monoclinic Ba$_6$NiPd$_2$ (space group C2/m, monoclinic) was studied in r2SCAN+rVV10, where its theoretical monolayer band gap equals 0.00 eV. monoclinic CrCl$_3$ (space group C2/m, monoclinic) was studied in r2SCAN+U+rVV10, where its theoretical monolayer band gap equals 2.82 eV and its theoretical smallest vertical gap between same-spin bands of the free-standing layer equals 2.85 eV. Within DFT-HSE06, rhombohedral HfSnO$_3$ (space group R$\bar{3}$, rhombohedral) is found to have a theoretical monolayer band gap of 4.60 eV. Within DFT-HSE06, triclinic C$_{22}$H$_{24}$O$_{16}$Sm$_2$ (space group P$\bar{1}$, triclinic) (remark: 4f levels left out) is found to have a theoretical monolayer band gap of 5.09 eV. Within r2SCAN+rVV10, BiNi2Te2 (space group R-3m) is found to have a theoretical monolayer band gap of 0.00 eV. Within r2SCAN+rVV10, rhombohedral PtTe (space group R$\bar{3}$m, rhombohedral) is found to have a theoretical monolayer band gap of 0.00 eV. Within r2SCAN+rVV10, monoclinic C$_8$H$_6$Cl$_2$HgN$_4$ (space group P2/c, monoclinic) is found to have a theoretical monolayer band gap of 2.60 eV, a theoretical monolayer direct band gap of 2.80 eV and a theoretical SOC-included band gap E$_g$ of the monolayer of 2.56 eV. Within r2SCAN+rVV10, orthorhombic TaS$_2$ (space group Fmm2, orthorhombic) is found to have a theoretical monolayer band gap of 0.00 eV. Within r2SCAN+rVV10, Ta4MoSe10 (space group Cm) is found to have a theoretical monolayer band gap of 0.00 eV. monoclinic Ni$_2$RhTe$_3$ (space group P2$_1$/m, monoclinic) was studied in r2SCAN+rVV10, where its theoretical monolayer band gap equals 0.00 eV. monoclinic Ag$_2$HfTe$_3$ (space group P2$_1$/m, monoclinic) was studied in DFT-HSE06, where its theoretical monolayer band gap equals 0.75 eV. Within DFT-HSE06, triclinic Sb$_2$OS$_2$ (space group P$\bar{1}$, triclinic) is found to have a theoretical monolayer band gap of 2.77 eV. Within DFT-HSE06, rhombohedral SbI$_3$ (space group R$\bar{3}$, rhombohedral) is found to have a theoretical monolayer band gap of 2.79 eV. tetragonal ordered FeSe$_{0.5}$S$_{0.5}$ (space group P4mm, tetragonal) was studied in r2SCAN+rVV10, where its theoretical monolayer band gap equals 0.72 eV. Within DFT-HSE06, tetragonal YOBr (space group P4/nmm, tetragonal) is found to have a theoretical monolayer band gap of 6.02 eV. monoclinic SrGeI$_4$ (space group C2/m, monoclinic) was studied in r2SCAN+rVV10, where its theoretical monolayer band gap equals 2.80 eV, its theoretical monolayer direct band gap equals 3.05 eV and its theoretical SOC-included band gap E$_g$ of the monolayer equals 2.69 eV. NiPSe3 (space group C2/m) was studied in r2SCAN+rVV10, where its theoretical monolayer band gap equals 1.42 eV and its theoretical monolayer direct band gap equals 1.49 eV. Hf2Se3S (space group P-3m1) was studied in DFT-HSE06, where its theoretical monolayer band gap equals 1.38 eV. Within DFT-HSE06, orthorhombic NbIrSe$_4$ (space group Pmn2$_1$, orthorhombic) is found to have a theoretical monolayer band gap of 0.61 eV. monoclinic NaAsBr$_4$ (space group C2/c, monoclinic) was studied in DFT-HSE06, where its theoretical monolayer band gap equals 3.74 eV. rhombohedral SmBrClF (space group R3m, rhombohedral) was studied in DFT-HSE06 (remark: 4f levels left out), where its theoretical monolayer band gap equals 5.36 eV. Within DFT-HSE06, orthorhombic TiNBr (space group Pmmn, orthorhombic) is found to have a theoretical monolayer band gap of 1.60 eV. Within DFT-HSE06, SbF3 (space group P4/nmm) is found to have a theoretical monolayer band gap of 5.01 eV. Within DFT-HSE06, monoclinic C$_{16}$H$_6$CoN$_{10}$ (space group P2$_1$/c, monoclinic) is found to have a theoretical monolayer band gap of 3.39 eV.